With rVV10, we obtain for a neutral S vacancy (next to 2 Nb and 1 V) in NbWV2S8 (Pmm2) (24-atom cell) a mean outward shift of the defect site's first shell of neighbours of 0.163 Å and a largest shift of a host atom of 0.445 Å. With r2SCAN meta-GGA, we obtain for Ca2Pd4InSn (P-3m1) a lattice constant a of 4.581 Å, a lattice constant c of 9.077 Å, a density of 7.443 g/cm³, a mean distance to the nearest neighbour of 2.791 Å and a shortest distance between two atoms of 2.735 Å. Calculations on Fe2RuCo5Ni2 intermetallic (Cm) with DFT (PBEsol) yield a mean distance from Fe to its 12 nearest neighbours of 2.481 Å and a mean distance from Ru to its 12 nearest neighbours of 2.507 Å. Calculations on the neutral As vacancy (V_As) (site 3 of 3) in Ga7AlN5As3 (Cm) (32-atom supercell, referenced to the pure elements) with DFT-LDA (remark: doubtful: it includes the strain energy of another functional's geometry) yield a formation energy of -0.30 eV.